{"formula": "RbCd2", "sg": "P63/mmc", "case": "temperature: 100", "xc": "PET-OMat, anharmonic (SCPH), on a structure that the potential relaxed and DFT didn't", "lowest static mode wavenumber in the superlattice at 100 K from SCPH using a machine-learned force field [1/cm]": 17, "lowest static phonon frequency among unit-cell-doubling modes at 100 K from SCPH using a machine-learning interatomic potential [1/cm]": 17, "static-limit frequency of the softest q = 0 optical phonon at 100 K from SCPH with a machine-learned force field [1/cm]": 30, "σ^A (100 K, SCPH, MLIP, incl. zero-point motion)": 0.29, "SCPH atomic volume at 100 K using a machine learning interatomic potential [Å³/atom]": 34.68, "SCPH phonon free energy at 100 K using a machine learning interatomic potential [meV per atom]": -6.7}